- La2Ni3CuGe4 (space group P-4m2): DFT-r2SCAN electrons per atom (filled shells, Cu 3d) 9.7, band centre from the Fermi level (filled shells, Cu 3d) -3.33 eV, electrons per atom (filled shells, Ge 4s) 1.4, band centre from the Fermi level (filled shells, Ge 4s) -8.80 eV, electrons per atom (filled shells, Ge 4p) 3.0, band centre from the Fermi level (filled shells, Ge 4p) -3.09 eV
- Na3LiTh2Se6 (space group C2/m): r2SCAN+rVV10 electrons per atom (filled shells, Th 6d) 2.3, electrons per atom (filled shells, Th 5f) 0.6, band centre from the valence band top (filled shells, Th 5f) -0.69 eV, electrons per atom (filled shells, Se 4p) 4.8, band centre from the valence band top (filled shells, Se 4p) -1.18 eV
- NbCoP (space group Pnma): DFT-r2SCAN electrons per atom (filled shells, Nb 4d) 4.5, band centre from the Fermi level (filled shells, Nb 4d) -3.39 eV, electrons per atom (filled shells, Co 3d) 7.9, band centre from the Fermi level (filled shells, Co 3d) -2.44 eV, electrons per atom (filled shells, P 3p) 3.6, band centre from the Fermi level (filled shells, P 3p) -5.73 eV
- Ca4Pd7Au6 (space group Im-3m): DFT-r2SCAN electrons per atom (filled shells, Pd 4d) 9.5, band centre from the Fermi level (filled shells, Pd 4d) -2.61 eV, electrons per atom (filled shells, Au 5d) 9.8, band centre from the Fermi level (filled shells, Au 5d) -4.58 eV
- Sc6P2Te3Se (space group C2/m): DFT-r2SCAN electrons per atom (filled shells, Sc 3d) 1.9, band centre from the Fermi level (filled shells, Sc 3d) -2.95 eV, electrons per atom (filled shells, P 3p) 4.1, band centre from the Fermi level (filled shells, P 3p) -3.69 eV, electrons per atom (filled shells, Te 5s) 1.7, band centre from the Fermi level (filled shells, Te 5s) -12.38 eV
- YHfB4 (space group P6/mmm): DFT-r2SCAN electrons per atom (filled shells, Y 4d) 2.1, band centre from the Fermi level (filled shells, Y 4d) -2.64 eV, electrons per atom (filled shells, Hf 5d) 2.9, band centre from the Fermi level (filled shells, Hf 5d) -3.56 eV, electrons per atom (filled shells, B 2p) 2.5, band centre from the Fermi level (filled shells, B 2p) -3.80 eV
- Pt2Te3Se (space group C2/m): r2SCAN+rVV10 electrons per atom (filled shells, Se 4p) 4.4, band centre from the Fermi level (filled shells, Se 4p) -3.90 eV
- Sc2NiPt (space group Fm-3m): DFT-r2SCAN electrons per atom (filled shells, Sc 3d) 1.9, band centre from the Fermi level (filled shells, Sc 3d) -2.66 eV, electrons per atom (filled shells, Ni 3d) 8.9, band centre from the Fermi level (filled shells, Ni 3d) -1.86 eV, electrons per atom (filled shells, Pt 5d) 9.0, band centre from the Fermi level (filled shells, Pt 5d) -4.15 eV
- CeMgGa (space group P-62m): DFT-r2SCAN electrons per atom (filled shells, Ce 5d) 2.2, band centre from the Fermi level (filled shells, Ce 5d) -1.78 eV, electrons per atom (filled shells, Ce 4f) 1.2, band centre from the Fermi level (filled shells, Ce 4f) -0.30 eV, electrons per atom (filled shells, Ga 4s) 1.3, band centre from the Fermi level (filled shells, Ga 4s) -6.12 eV
- Y2Au4Al (space group R-3m): DFT-r2SCAN electrons per atom (filled shells, Y 4d) 2.1, band centre from the Fermi level (filled shells, Y 4d) -2.99 eV, electrons per atom (filled shells, Au 5d) 9.6, band centre from the Fermi level (filled shells, Au 5d) -5.17 eV, electrons per atom (filled shells, Al 3p) 2.6, band centre from the Fermi level (filled shells, Al 3p) -3.28 eV
- HfTe3O8 (space group Ia-3): DFT-r2SCAN electrons per atom (filled shells, O 2p) 5.0, band centre from the valence band top (filled shells, O 2p) -2.32 eV
- NbGa2Al (space group I4/mmm): DFT-r2SCAN electrons per atom (filled shells, Al 3p) 1.8, band centre from the Fermi level (filled shells, Al 3p) -4.73 eV
- LaPt3As (space group I4mm): DFT-r2SCAN electrons per atom (filled shells, La 5d) 2.1, band centre from the Fermi level (filled shells, La 5d) -3.23 eV, electrons per atom (filled shells, La 4f) 0.2, band centre from the Fermi level (filled shells, La 4f) -2.26 eV, electrons per atom (filled shells, Pt 5d) 8.9, band centre from the Fermi level (filled shells, Pt 5d) -3.57 eV
- Gd2Si4CN6 (space group P2_1/c): DFT-r2SCAN electrons per atom (filled shells, Gd 5d) 1.3, band centre from the valence band top (filled shells, Gd 5d) -2.65 eV, electrons per atom (filled shells, Gd 4f) 7.1, band centre from the valence band top (filled shells, Gd 4f) -3.44 eV, electrons per atom (filled shells, Si 3p) 1.3, band centre from the valence band top (filled shells, Si 3p) -4.49 eV
- YPt2Sn2 (space group P4/nmm): DFT-r2SCAN electrons per atom (filled shells, Y 4d) 2.0, band centre from the Fermi level (filled shells, Y 4d) -2.37 eV, electrons per atom (filled shells, Pt 5d) 9.1, band centre from the Fermi level (filled shells, Pt 5d) -3.72 eV, electrons per atom (filled shells, Sn 5s) 1.4, band centre from the Fermi level (filled shells, Sn 5s) -8.30 eV
- MgSn3 (space group P63/mmc): DFT-r2SCAN electrons per atom (filled shells, Sn 5s) 1.7, band centre from the Fermi level (filled shells, Sn 5s) -6.68 eV, electrons per atom (filled shells, Sn 5p) 2.6, band centre from the Fermi level (filled shells, Sn 5p) -3.30 eV
- LaAu3Te3 (space group R-3): r2SCAN+rVV10 electrons per atom (filled shells, Te 5s) 1.8, band centre from the Fermi level (filled shells, Te 5s) -11.93 eV, electrons per atom (filled shells, Te 5p) 4.5, band centre from the Fermi level (filled shells, Te 5p) -3.40 eV
- K2SnF8 (space group C2/m): DFT-r2SCAN electrons per atom (filled shells, K 3p) 6.0, band centre from the valence band top (filled shells, K 3p) -9.03 eV, electrons per atom (filled shells, Sn 5s) 0.5, band centre from the valence band top (filled shells, Sn 5s) -4.73 eV, electrons per atom (filled shells, Sn 5p) 0.7, band centre from the valence band top (filled shells, Sn 5p) -2.45 eV
- La3ZnIn2 (space group P-3m1): DFT-r2SCAN electrons per atom (filled shells, La 5d) 2.3, band centre from the Fermi level (filled shells, La 5d) -1.60 eV, electrons per atom (filled shells, La 4f) 0.1, band centre from the Fermi level (filled shells, La 4f) -0.89 eV, electrons per atom (filled shells, Zn 3d) 10, band centre from the Fermi level (filled shells, Zn 3d) -7.11 eV
- La2RhZn (space group P2/m): DFT-r2SCAN electrons per atom (filled shells, Zn 3d) 9.9, band centre from the Fermi level (filled shells, Zn 3d) -7.24 eV
- LaMgCu (space group P-62m): DFT-r2SCAN electrons per atom (filled shells, La 5d) 2.6, band centre from the Fermi level (filled shells, La 5d) -1.67 eV, electrons per atom (filled shells, La 4f) 0.2, band centre from the Fermi level (filled shells, La 4f) -1.17 eV, electrons per atom (filled shells, Cu 3d) 9.7, band centre from the Fermi level (filled shells, Cu 3d) -3.18 eV
- Y2Ru5ZnB2 (space group P4/mbm): DFT-r2SCAN electrons per atom (filled shells, Y 4d) 2.1, band centre from the Fermi level (filled shells, Y 4d) -2.54 eV, electrons per atom (filled shells, Ru 4d) 7.4, band centre from the Fermi level (filled shells, Ru 4d) -2.12 eV, electrons per atom (filled shells, Zn 3d) 9.9, band centre from the Fermi level (filled shells, Zn 3d) -6.79 eV
- CeCuPb (space group P63/mmc): DFT-r2SCAN electrons per atom (filled shells, Ce 5d) 2.0, band centre from the Fermi level (filled shells, Ce 5d) -2.26 eV, electrons per atom (filled shells, Ce 4f) 1.2, band centre from the Fermi level (filled shells, Ce 4f) -0.43 eV, electrons per atom (filled shells, Cu 3d) 9.7, band centre from the Fermi level (filled shells, Cu 3d) -3.00 eV
- RbCaMnCl5 (space group C2/c): r2SCAN+U+rVV10 electrons per atom (filled shells, Rb 4p) 6.0, band centre from the valence band top (filled shells, Rb 4p) -8.76 eV, electrons per atom (filled shells, Mn 3d) 5.2, band centre from the valence band top (filled shells, Mn 3d) -2.37 eV, electrons per atom (filled shells, Cl 3p) 5.7, band centre from the valence band top (filled shells, Cl 3p) -1.66 eV